Formula & Space group & System & Functional & Result \\
\hline
MoRu₂Co & Pmm2 & - & DFT-PBEsol & volume 13.0 Å³ per atom \\
Ge4Si5C3 & P3m1 & +1.6% biaxial strain in the (0001) plane & DFT-PBEsol & density of states within about 0.4 eV of the Fermi level 0.137 states/eV per atom; energy relative to the unstrained cell 4.101 meV/atom; mean in-plane stress, positive in tension 2.843 GPa \\
KNiO₆I & P312 & - & DFT (LDA) & calculated smallest direct gap 1.225 eV \\
C5FeS5 & C2/c & at 4 GPa & rVV10 & lowest optical phonon at the zone centre (negative if imaginary) 26.00 cm⁻¹ \\
Co₅Cu₇ & Cmmm & - & DFT-r2SCAN & density of states within about 0.4 eV of the Fermi level 0.607 states/eV per atom; spin polarisation near the Fermi level -53.21 %; largest spin moment on one atom 1.945 μB \\
Mg₂SiS₄ & P3̄m1 & under uniaxial strain of -1% in the [112̄0] direction & SCAN+rVV10 & hole mass (harmonic mean over directions) 1.698 m_e \\
NbPdSi & Pnma & -1% isotropic strain within the (001) plane & HSE12 & density of states within about 0.4 eV of the Fermi level 0.382 states/eV per atom; energy relative to the unstrained cell 2.831 meV/atom; mean in-plane stress, positive in tension -3.129 GPa \\
BaCa5O6 & C2/m & -1.5% biaxial strain in the (001) plane & DFT-HSE06 & volume 14.8 Å³ per atom \\